Calculated properties

the gas-phase reaction BiH2(OEt) → BiH + EtOH was studied in PBE0-D3(BJ) (remark: not checked against measurements; the products need a change of spin), where its enthalpy of activation, ΔH‡, at T = 298 K for one step equals 142.7 kJ mol⁻¹ and its entropy change from reactants to transition state at 298 K and 1 bar, one step equals 2 J/(mol K). Within rev-vdW-DF2, hexafluoroacetylacetone (enol) adsorbed on bare RuAl(110) (adsorbed as the whole molecule, 1.00 per square nanometre) is found to have a minimum C-Ru distance between adsorbate C and surface Ru of 2.10 Å. Within DFT-r2SCAN, an O atom (bonded to 1 In, 1 Ga and 1 Zn; 3.14 Å from the defect) at an O vacancy (charge 0; the missing O was bonded to 1 In, 1 Ga and 1 Zn; nearest metals Zn at 1.6 Å, Ga at 1.9 Å, In at 1.9 Å, Ga at 2.6 Å and Ga at 3.0 Å) in non-crystalline InGaZnO4 (remark: such values missed their lab check; a learned potential made the glass) is found to have a C_Q (e²qQ/h) of ¹⁷O of 5.54 MHz and an EFG tensor asymmetry of 0.22. A monovacancy in cubic diamond (carbon) (spin-polarized, total moment 2 μB at charge state 0 and 3 μB at charge state -1, not the lowest-energy structure but a metastable one at charge state 0) was studied in DFT-HSE06 (remark: such values missed their lab check), where its luminescence band width at 0 K for capture of an electron by the defect with charge 0 equals 0.20 eV and its 0 K emission peak width (FWHM) for capture of a VBM hole by the -1 charge state equals 0.22 eV. Within transition-state theory on HSE06-D3(BJ)//r²SCAN+rVV10, the reaction GeH4 → GeH3* + H* (opening one of the surface's Si-Si bonds) on Si(100)-(2×1):H with one H per dimer atom (1.18 nm² surface unit cell, gas-phase pressure of 10 Pa) (remark: r2SCAN+rVV10 missed its lab check on sticking probabilities) is found to have a log10 of the net rate per site in s⁻¹ at 150 °C, for this reaction in the absence of competing ones of -21.6, a log10 of the net rate per site in s⁻¹ at 250 °C, for this reaction in the absence of competing ones of -17.0, a log10 of the net rate per site in s⁻¹ at 350 °C, for this reaction in the absence of competing ones of -13.8 and a log10 of the net rate per site in s⁻¹ at 450 °C, for this reaction in the absence of competing ones of -11.5. the fragmentation of surface-bound SiHCH3 into surface-bound CH3 and SiH on the Si-terminated (021) plane of C49-type TiSi2 (a shortest, b longest) was studied in harmonic transition-state theory on optB88-vdW//rev-vdW-DF2 (remark: the same calculation in rev-vdW-DF2 missed its lab check on barriers), where its log10 of the forward rate constant in s⁻¹ at 200 °C equals 0.0, its log10 of the forward rate constant in s⁻¹ at 300 °C equals 2.2, its log10 of the forward rate constant in s⁻¹ at 400 °C equals 3.8 and its log10(k_rev/s⁻¹) at 300 °C, per site at unit coverages equals -0.8. An ordered monolayer of the phosphonic acid C6H7O3P (R-PO(OH)2 → RPO3* + H2, R = phenyl) on (0001) face of bare cobalt (grafting density 3.81 molecules/nm², 2 per simulation cell) was studied in optB88-vdW on rev-vdW-DF2 geometries (remark: not checked against measurements), where its monolayer formation energy per molecule from the uncoated substrate and the vapor (negative values favorable) equals -1.84 eV. an unsupported 8-cation-layer (011) slab cleaved from ferroelectric o-ZrO2 (Pca21) (polar axis along c, under +1.5% biaxial strain, 1 OH⁻ adsorbed on the positive surface and 1 H⁺ on the negative surface per 39 Å² cell) was studied in one-shot HSE06 on r²SCAN+rVV10 orbitals and geometries (remark: not checked against measurements; rough, as the bare film leaves this phase), where its energy of reaction of the pristine film with H2O, per charge pair formed on its faces (negative if exothermic) equals -0.569 eV. TiO2 in the rutile structure (stress-free, space group P42/mnm, the ideal rutile cell's axes a ≤ b) was studied in r²SCAN+rVV10 (remark: not checked against measurements; from finite fields, so perhaps 2-3% low), where its optical dielectric constant along the a axis equals 6.35, its high-frequency relative permittivity ε∞ in the b direction equals 6.35 and its ε∞ along c equals 7.63. Within r²SCAN+rVV10, the reaction RuCp2 → C10H9Ru* + H* (by C-H scission; RuCp2 = bis(cyclopentadienyl)ruthenium) at a full inhibitor layer of aniline (bound by aniline → C6H6N* + ½ H2; 1.9 per nm²) on bare ruthenium(0001) (in-plane cell area 1.57 nm²) is found to have a net Bader charge of the reacting Ru atom at the TS of 0.07 e, a net Bader charge of the reacting C atom at the TS of -0.25 e and a net Bader charge of the reacting H atom at the TS of 0.01 e. Within DFT-r2SCAN, a defect pair of oxygen substituting for nitrogen and oxygen substituting for nitrogen in β-silicon nitride (space group P6_3/m, no. 176) (charge state 0, at the N site coordinated by 3 Si at 1.73–1.74 Å) (remark: such values missed their lab check; the frozen core may make Si's shifts 10 to 20% too large) is found to have a ΔEB(Si 2p) w.r.t. perfect bulk (initial-state approx., 1 atom, 1.8 Å from defect center) of 0.24 eV, a ΔEB(Si 2p) w.r.t. perfect bulk (initial-state approx., 1 atom, 1.9 Å from defect center) of -0.50 eV, a ΔEB(Si 2p) w.r.t. perfect bulk (initial-state approx., 1 atom, 2.4 Å from defect center) of 0.09 eV, a ΔEB(Si 2p) w.r.t. perfect bulk (initial-state approx., 1 atom, 2.7 Å from defect center) of 0.05 eV, a ΔEB(Si 2p) w.r.t. perfect bulk (initial-state approx., 1 atom, 3.5 Å from defect center) of 0.05 eV and a ΔEB(Si 2p) w.r.t. perfect bulk (initial-state approx., 1 atom, 3.8 Å from defect center) of -0.80 eV. Within r²SCAN+rVV10//rev-vdW-DF2, cleavage of fluorine from surface-bound SiF2, with SiF and F both staying adsorbed, on TaSi2(10-12) terminated by silicon (remark: the same calculation in rev-vdW-DF2 missed its lab check; the surface itself rearranges) is found to have an activation energy from the adsorbed reactant of 0.50 eV and an ETS relative to the gas-phase reactant of -1.61 eV. Chromium substituting for hafnium in monoclinic hafnium oxide (space group P2_1/c, no. 14) (charge 0, spin 1, about C1 symmetry, nucleus: O with 1 Cr at 1.81 Å and 2 Hf at 2.21 to 2.23 Å, 1.81 Å from the atom with the most spin) was studied in PBEsol on HSE06 geometries (remark: the sign means little, as η is near 1), where its eQV_zz/h at the ¹⁷O nucleus equals -2.71 MHz. Within r²SCAN+rVV10, a freestanding (001)-oriented tetragonal Hf0.5Zr0.5O2 (P42/nmc) thin film with a thickness of 2 cation layers (indexed with a = 3.6 Å, b = 3.6 Å, c = 5.2 Å, alternating Hf/Zr layers, coverage of 2 H2O per 26 Å² surface cell on each side) (remark: not checked against measurements; the film left that phase as it relaxed, and what it became depends on the search) is found to have an excess stress per surface in the direction of the 5.06 Å cell edge (positive values tensile) of -1.47 N/m, an excess stress per surface transverse to the 5.06 Å cell edge (positive values tensile) of -2.96 N/m and a magnitude of the excess shear stress per face along the 5.06 Å cell edge of 0.02 N/m. Within ωB97M-V//ωB97X-D3(BJ), the gas-phase reaction HfI4 + cyclo[OSiH2OSiH2] → Hf(OSiH2OSiH2I)I3 (second reactant: a molecular model of a siloxane ring of two Si; surface modeled: silica) (remark: not checked against measurements) is found to have an activation enthalpy ΔH‡ at 298 K for the singlet pathway from isolated reactants of -44.4 kJ mol⁻¹. An In atom (bonded to 5 O at 2.13 to 2.31 Å) in amorphous indium-zinc oxide (1:1 In:Zn) (sample 3, generated by quenching, no defect introduced) was studied in HSE06 on r²SCAN geometries (remark: such values missed their lab check, which had only other elements; a learned potential made the glass), where its ¹¹⁵In C_Q equals 143 MHz.